slab model of the orthorhombic Pca21 Hf$_{0.5}$Zr$_{0.5}$O$_{2}$ (101) surface (free-standing, 12 cation layers), polar axis c, Hf and Zr in alternate planes, with 1 × (OH⁻ added on the positive face and H⁺ added on the negative face) per 37 Å² cell
functional: one-shot HSE06 on r²SCAN+rVV10 orbitals and geometries
remark: not checked against measurements; sensitive to the arrangement of H; the k-mesh can miss a band edge
ionisation energy (polarization's positive face): 7.01 eV
ionisation energy (polarization's negative face): 6.58 eV
electron affinity (polarization's positive face): 1.75 eV
electron affinity (polarization's negative face): 1.33 eV
calculated band gap (counting any surface states): 5.25 eV

slab model of the orthorhombic Pca21 HfO$_{2}$ (110) surface (free-standing, 8 cation layers), polar axis c, with 3 HCl taken up on each face per 36 Å² cell
functional: r²SCAN+rVV10
remark: the same calculation in HSE06 missed its lab check; some molecules are loosely bound and turn easily; sensitive to the arrangement of H; the k-mesh can miss a band edge
ionisation energy (from the bulk band edge, face with the higher vacuum level): 8.70 eV
ionisation energy (from the bulk band edge, face with the lower vacuum level): 8.52 eV

substrate-free ZrO$_{2}$ film 6 cation layers thick, cut parallel to the (100) plane of the non-polar Pbcn crystal, indexed on a 5.0 × 5.6 × 5.2 Å cell, with 2 H2O taken up on each face per 29 Å² cell
functional: one-shot HSE06 on r²SCAN+rVV10 orbitals and geometries
remark: not checked against measurements; the Pbcn crystal isn't quite a minimum; sensitive to the arrangement of H; the k-mesh can miss a band edge
ionisation energy (mean of both faces): 6.90 eV
electron affinity (mean of both faces): 0.76 eV
calculated band gap (counting any surface states): 6.15 eV

4-cation-layer CeO$_{2}$(110) slab (fluorite, Fm-3m) in vacuum, bare
functional: one-shot HSE06 on r²SCAN+rVV10 orbitals and geometries
remark: not checked against measurements; the k-mesh can miss a band edge
ionisation energy (mean of both faces): 5.79 eV